Calculations on a surface Zr atom (bonded to 6 O, and to F of the adsorbate; 1.1 Å below the adsorbate-free surface's top heavy atom; one of 3 alike) beside intact adsorbed WF6 on pristine monoclinic ZrO2(-111) (coverage 0.75 × 10¹⁴ cm⁻²) with HSE06 ΔSCF on r2SCAN+rVV10 geometries (remark: its lab check passed, but had no case like this; at best metastable, as a reacted form is lower; less sure for a transition metal in a compound) yield a Zr 3d5/2 CLS relative to the substrate component of 0.25 eV.